We ran r2SCAN on the (010) surface of Mo2C in Pnnm (ending in Mo over C) and found that its scalar surface stress ½ Tr f (positive if tensile) is 2.4 N/m.

When arsenic at the selenium position in monoclinic ScSe₂ in #12 (site 4i at 0.46 0 0.79, in the growth that favours it most) is calculated with r2SCAN with HSE06 band edges, the charge-state +1 formation energy (E_F at the VB maximum) is 1.67 eV, the charge-state 0 formation energy (E_F at the VB maximum) is 1.75 eV and the charge-state -1 formation energy (E_F at the VB maximum) is 2.35 eV.

When the (110) surface of Ga3AlSb4 in P-43m (ending in GaAlSb2 over Ga2Sb2, from the bulk band edges) is calculated with r2SCAN+rVV10, the E_vac − E_CBM is 4.0 eV.

When phosphorus at the oxygen position in monoclinic HZO in #4 (site 2a at 0.43 0.14 0.37) is calculated with DD-RSH-CAM (remark: further charges may be stable), the (+/3+) transition level above the valence band is 3.58 eV, the (+/3+) transition level below the conduction band is 3.15 eV, the (-/+) transition level above the valence band is 3.97 eV and the (-/+) transition level below the conduction band is 2.77 eV.

When hexagonal Ir₂Mg(0001) in #194 (top layer Ir, then Mg) is calculated with r2SCAN, the work function φ is 3.8 eV.

We ran HSE06 on cadmium at the silver position in monoclinic AgIrS₂O₈ in #12 (remark: further charges may be stable) and found that its (0/+) donor level above the valence band is 2.42 eV and its (0/+) donor level below the conduction band is 1.21 eV.

When monoclinic AlGa₃N₄(101̄) in #8 (top layer Ga₂N₂, then GaAlN₂, from the bulk band edges) is calculated with HSE06, the IP is 6.4 eV.

We ran r2SCAN+rVV10 with HSE06 band edges on a tin vacancy defect in tetragonal SnCd₂SiAs₄ in #82 (in the growth that favours it most) (remark: further charges may be stable) and found that its formation energy with the Fermi level at midgap is 2.02 eV.

We ran r2SCAN+rVV10 with HSE06 band edges on F on Se's site in Sb4(P2Se6)3 in P21/c (site 4e at 0.16 0.65 0.11) and found that its (-/+) transition level above the valence band is 1.23 eV and its (-/+) transition level below the conduction band is 0.84 eV.

When cubic IrVGe(311) in #216 (top layer half a layer of Ir, then V, from the bulk band edges) is calculated with r2SCAN, the E_vac − E_CBM is 3.8 eV.

When ZnTi₂N MAX phase(101̄0) (top layer Ti₂Zn, then Ti₂Zn) is calculated with r2SCAN, the work function φ is 3.9 eV.

We ran r2SCAN+rVV10 on triclinic copper(II) hexafluoroantimonate(010) in #2 (top layer 2 F (out of 6 F), then Sb, 4 F (out of 6 F) and Cu) and found that its scalar surface stress ½ Tr f (positive if tensile) is 0.2 N/m.

We ran HSE06 on CrBr2Cl in C2/m and found that its calculated monolayer energy gap is 3.35 eV.

We ran r2SCAN on hexagonal beryllium oxide(0001) in #176 (top layer BeO, then BeO) and found that its energy of the lowest unoccupied surface state below the CBM is 0.44 eV and its scalar surface stress ½ Tr f (positive if tensile) is -0.2 N/m.

When a self-localized hole in rhombohedral ZnCd₄S₅ in #160 is calculated with r2SCAN (remark: no self-trapped carrier was found), the polaron self-trapping energy is 0.00 eV.

We ran r2SCAN on cubic Laves phase Al₂Gd(111) (top layer Gd, then Al) and found that its work function φ is 3.1 eV.

We ran r2SCAN on tetragonal SnRuMn₂(112) in #119 (top layer SnRuMn2, then SnRuMn2) and found that its sphere-integrated magnetic moment of the topmost manganese atoms is 4.03 μ_B.

When a neutral strontium vacancy defect in hexagonal Zn₅Sr in #191 (Sr-rich) is calculated with r2SCAN, the unrelaxed E_form is 2.86 eV.

When Ti migration by the interstitial mechanism in GaN (wurtzite, charge +3, unpaired electrons: 1) is calculated with HSE06 (remark: this method missed its lab check), the activation energy for migration in the (0 0 1) plane is 2.01 eV.

We ran r2SCAN with HSE06 band edges on a silicon vacancy defect in monoclinic CdSiAsP in #9 (in the growth that favours it most) and found that its formation energy with the Fermi level at midgap is 2.30 eV.

We ran r2SCAN on the (100) surface of Gd2Cu2In in P4/mbm (ending in Gd over Cu) and found that its E_surf is 1.3 J m-2.

We ran r2SCAN on the (110) surface of In2Cr3O8 in C2/m (ending in O over O and In) and found that its work function φ is 4.8 eV.

When rhombohedral ScBiS₂ in #166 is calculated with r2SCAN, the volume per atom is 25 Å3/atom.

When tetragonal In₅CoLa(100) in #123 (top layer LaCoIn₂, then 3 In and, on the other side, top layer 3 In, then LaCoIn₂) is calculated with r2SCAN, the average surface formation energy is 0.86 J m-2 and the isotropic part of the mean tensile surface stress is 1.0 N/m.

We ran r2SCAN+rVV10 on NaInGe2Cl8 in P-1 and found that its energy above the ground-state hull is 40 meV atom⁻¹, its cohesion energy is 3.15 eV/atom and its volumetric mass density is 2.99 g cm⁻³.

When CePdAs in P63/mmc is calculated with r2SCAN, the Pd–As nearest-neighbor distance is 2.53 Å and the Ce–Pd nearest-neighbor distance is 3.20 Å.

When Dy vacancy in KDyS2 in R-3m is calculated with r2SCAN+rVV10 with HSE06 band edges (remark: further charges may be stable), the zero-phonon transition energy for electron capture by the q = -2 defect is 1.62 eV, the Franck-Condon shift d_FC for capture of an electron by a center of charge -2 is 0.57 eV, the average phonon energy for electron capture in charge state -2 is 23 meV, the Huang–Rhys factor S (lower bound, electron capture, q = -2) is 24.8, the configuration-coordinate crossing-point barrier for electron capture by the -2 charge state is 0.48 eV and the PL band maximum ħω_max for radiative capture of a CBM electron in charge state -2 is 1.05 eV.

We ran r2SCAN on a neutral gallium vacancy defect in cubic gadolinium gallium garnet in #230 (site 24d at 0.38 0 0.25, Ga-rich) and found that its unrelaxed E_form is 9.97 eV and its variation of the total magnetic moment is 1 μ_B.

We ran r2SCAN+rVV10 on rhombohedral PtMgBa₂ in #160 and found that its formation energy is -0.5 eV/atom.

We ran r2SCAN on trigonal GaCo₃Ti₂(0001) in #164 (top layer half a layer of Co, then Ti) and found that its work function φ is 3.5 eV.

We ran r2SCAN on orthorhombic HfZnSr₂S₅(100) in #36 (top layer HfZnSr2S5, then HfZnSr2S5) and found that its out-of-plane displacement of outer strontium atoms (positive away from the slab centre) is -0.13 Å, its out-of-plane displacement of outer hafnium atoms (positive away from the slab centre) is -0.63 Å and its out-of-plane displacement of outer zinc atoms (positive away from the slab centre) is -0.34 Å.

We ran HSE06 on a random alloy of GdTi0.625Sc0.375O3 in Pnma and found that its calculated band gap is 2.3 eV.